antifluorite lithium sulfide, -2% equibiaxial strain in (001) | PBEsol | lowest optical phonon frequency at Γ (imaginary shown as negative): 351.8 cm^-1 | ⟨ε_∞⟩: 3.991 | long-wavelength refractive index n_∞ averaged over polarisation directions: 1.998 | n_e − n_o: 0.006
orthorhombic AlGa2PSb2 (space group Imm2) | PET-OMat-S (machine-learned potential) | lowest optical phonon frequency at Γ (imaginary shown as negative): 53.93 cm^-1
tetragonal Al6TiW (space group P4/mmm) | PET-OMAD-S (machine-learned potential) | lowest optical phonon frequency at Γ (imaginary shown as negative): 128.3 cm^-1
hexagonal Ag2Co3Tm (space group P6/mmm) | PET-OMat-S (machine-learned potential) | lowest optical phonon frequency at Γ (imaginary shown as negative): -45.38 cm^-1
CdHgTe2 (space group P-4m2) | PBE+D3 | lowest optical phonon frequency at Γ (imaginary shown as negative): 18.62 cm^-1
hexagonal MgZn (space group P-6m2), biaxially strained by +1.5% in the (0001) plane, cell otherwise fixed | r²SCAN | lowest optical phonon frequency at Γ (imaginary shown as negative): 137.4 cm^-1
hexagonal O3PdSSc2 (space group P-6m2) | PET-OMat-S (machine-learned potential) (remark: doubtful: it relaxed to a cell whose proportions differ from the given one's by over 8%) | lowest optical phonon frequency at Γ (imaginary shown as negative): -60.80 cm^-1
tetragonal Ge2NaO6Y (space group P4/mmm) | SevenNet-l3i5 (machine-learned potential) | lowest optical phonon frequency at Γ (imaginary shown as negative): 58.03 cm^-1
cubic perovskite strontium titanate, uniaxial strain ε = +0.8% along [111] | rigid-ion Morse (force field) | lowest optical phonon frequency at Γ (imaginary shown as negative): 162.7 cm^-1
trigonal C2NbTa (space group P-3m1) | r²SCAN | lowest optical phonon frequency at Γ (imaginary shown as negative): 96.66 cm^-1
tetragonal Hg4MgSeTe4 (space group I-4) | PBEsol | lowest optical phonon frequency at Γ (imaginary shown as negative): 26.20 cm^-1
rhombohedral MgPb3S4 (space group R-3m) | PET-MAD-S 1.6 (machine-learned potential) | lowest optical phonon frequency at Γ (imaginary shown as negative): 37.77 cm^-1
monoclinic GeHf2N4 (space group Pm) | PET-OMat-S (machine-learned potential) | lowest optical phonon frequency at Γ (imaginary shown as negative): -125.5 cm^-1
orthorhombic Mo2NbSi4Ti (space group Pmm2) | PET-MAD-S 1.6 (machine-learned potential) | lowest optical phonon frequency at Γ (imaginary shown as negative): 105.3 cm^-1
tetragonal HZO (space group P-4m2), -1% equibiaxial strain in (001) | SevenNet-0+D3(BJ) (machine-learned potential) | lowest optical phonon frequency at Γ (imaginary shown as negative): 81.08 cm^-1
cubic CdO8Sc4Zn (space group F-43m), keeping the CdZnIn4O8 lattice | PBEsol | lowest optical phonon frequency at Γ (imaginary shown as negative): 121.2 cm^-1 | ⟨ε_∞⟩: 4.636 | long-wavelength refractive index n_∞ averaged over polarisation directions: 2.153 | n_e − n_o: 0.000